crystal & space group & case & measured & functional & result \\
\hline
ThY & P4/mmm, no. 123 & - & - & r²SCAN & density 8.20 g/cm³; cohesive energy 4.97 eV/atom; states at Fermi level 1.145 per eV per atom \\
Ru$_3$LaB$_2$ & P6/mmm, no. 191 & - & - & r²SCAN & density 9.46 g/cm³; energy above competing phases 50 meV/atom; cohesive energy 6.31 eV/atom; states at Fermi level 0.62 per eV per atom \\
Ag$_2$LiCs$_3$Te$_3$ & Pmmn, no. 59 & - & - & r2SCAN+rVV10 & density 5.35 g/cm³; energy above competing phases 20 meV/atom; cohesive energy 2.90 eV/atom \\
WKCs$_2$O$_3$F$_3$ & R3m, no. 160 & - & - & r²SCAN & density 5.18 g/cm³; energy above competing phases -38 meV/atom; cohesive energy 4.92 eV/atom \\
VHfSi & P4/nmm, no. 129 & - & - & r²SCAN & density 9.00 g/cm³; energy above competing phases -85 meV/atom; cohesive energy 6.02 eV/atom; states at Fermi level 0.39 per eV per atom \\
AgMg$_3$Sr$_2$ & R-3m, no. 166 & - & - & PBE & density 3.36 g/cm³; energy above competing phases 20 meV/atom; cohesive energy 1.86 eV/atom; states at Fermi level 0.75 per eV per atom \\
InPb$_2$LiSe$_4$ & C2/m, no. 12 & - & - & r2SCAN+rVV10 & density 6.99 g/cm³; energy above competing phases 50 meV/atom; cohesive energy 3.46 eV/atom \\
NaBO$_2$ & P2$_1$/c, no. 14 & - & NaBO2 (R-3c): density = 2.5 g/cm³ & r²SCAN & density 2.13 g/cm³; cohesive energy 5.63 eV/atom \\
TcSi & P2$_1$3, no. 198 & - & density = 7.848 g/cm³ (X-ray) & r²SCAN & density 7.84 g/cm³; energy above competing phases -17 meV/atom; cohesive energy 5.99 eV/atom; states at Fermi level 0.68 per eV per atom \\
BaSbF & I4/mmm & - & - & r2SCAN+rVV10 & density 5.44 g/cm³; cohesive energy 4.46 eV/atom; states at Fermi level 0.217 per eV per atom \\
CsRb2LuF6 & Fm-3m & - & - & r²SCAN & density 4.21 g/cm³; energy above competing phases 105 meV/atom; cohesive energy 4.63 eV/atom \\
CoSrP & P6$_3$/mmc, no. 194 & - & - & r²SCAN & density 4.75 g/cm³; cohesive energy 4.00 eV/atom \\
NaCN phase III & - & - & NaCN (Fm-3m): density = 1.546 g/cm³ & r²SCAN & density 1.72 g/cm³; energy above competing phases 191 meV/atom; cohesive energy 4.79 eV/atom \\
Tl$_2$BH$_4$Cl & R3m, no. 160 & - & - & vdW-DF-cx & density 5.46 g/cm³; energy above competing phases 46 meV/atom \\
MnZrNaH$_6$ & P4/nmm, no. 129 & - & - & r²SCAN & density 3.76 g/cm³; energy above competing phases -81 meV/atom; cohesive energy 3.06 eV/atom \\
CuZn3GaS5 & C2221 & - & - & r²SCAN & density 4.24 g/cm³; energy above competing phases 3 meV/atom; cohesive energy 3.46 eV/atom \\
ScO(OH) & R3m & - & ScO(OH) (orthorhombic, Cmcm): density = 3.02 g/cm³ & r2SCAN+rVV10 & density 3.11 g/cm³; cohesive energy 5.88 eV/atom \\
ZnP5S3 & P-1 & - & - & r2SCAN+rVV10 & density 2.84 g/cm³; energy above competing phases 27 meV/atom; cohesive energy 3.45 eV/atom \\
CaPbSb2Br4 & P21/m & - & - & r2SCAN+rVV10 & density 4.91 g/cm³; energy above competing phases 47 meV/atom; cohesive energy 3.31 eV/atom \\
Ba$_2$As & R-3m, no. 166 & - & - & r2SCAN+rVV10 & density 3.84 g/cm³; energy above competing phases 60 meV/atom; cohesive energy 3.59 eV/atom; states at Fermi level 0.26 per eV per atom \\
La3Ge2Br3 & P21/m & no spin & - & r2SCAN+rVV10 & density 5.49 g/cm³; cohesive energy 4.76 eV/atom; states at Fermi level 0.317 per eV per atom \\
BiPbAu & P4/nmm, no. 129 & - & - & r²SCAN & density 11.88 g/cm³; energy above competing phases 47 meV/atom; cohesive energy 2.87 eV/atom; states at Fermi level 0.41 per eV per atom \\
LiBH4 & Pnma & - & density = 660 kg/m³ (298 K) & r²SCAN & density 0.70 g/cm³; energy above competing phases -63 meV/atom; cohesive energy 3.23 eV/atom \\
BaTlH & Cmcm & - & - & r²SCAN & density 6.65 g/cm³; energy above competing phases 83 meV/atom; cohesive energy 2.64 eV/atom; states at Fermi level 0.40 per eV per atom \\
rutile-type ZrO$_2$ & - & - & ZrO2 (monoclinic, P21/c): cohesive energy = 7.63 eV per atom (atomization enthalpy at 298 K, thermochemical cycle); ZrO2 (phase not stated): density = 5.8 g/cm³ (fused material) & r²SCAN & density 5.30 g/cm³; energy above competing phases 62 meV/atom; cohesive energy 7.47 eV/atom \\
Zn$_2$GeSiN$_4$ & Pc, no. 7 & - & - & r2SCAN+rVV10 & density 5.56 g/cm³; energy above competing phases 2 meV/atom; cohesive energy 4.64 eV/atom \\
BiSbCl$_4$ & P1, no. 1 & - & - & r2SCAN+rVV10 & density 4.66 g/cm³; energy above competing phases 100 meV/atom; cohesive energy 2.72 eV/atom \\
Th3Zr3PdSb2 & P-62m & - & - & r²SCAN & density 9.31 g/cm³; energy above competing phases 240 meV/atom; cohesive energy 5.36 eV/atom; states at Fermi level 0.72 per eV per atom \\
OsLi$_2$Si & R-3m, no. 166 & - & - & r²SCAN & density 6.93 g/cm³; energy above competing phases 67 meV/atom; cohesive energy 4.22 eV/atom; states at Fermi level 0.18 per eV per atom \\
W$_2$N$_3$H & P6$_3$/mmc, no. 194 & - & - & rev-vdW-DF2 & density 12.11 g/cm³; energy above competing phases 30 meV/atom; states at Fermi level 0.23 per eV per atom \\
Mg2Zn3Ge4As9 & C2 & - & - & r²SCAN & density 4.77 g/cm³; energy above competing phases 53 meV/atom; cohesive energy 2.99 eV/atom; states at Fermi level 0.23 per eV per atom \\
GaHgBSe$_4$ & Pc, no. 7 & - & - & r2SCAN+rVV10 & density 6.36 g/cm³; energy above competing phases 14 meV/atom; cohesive energy 3.37 eV/atom \\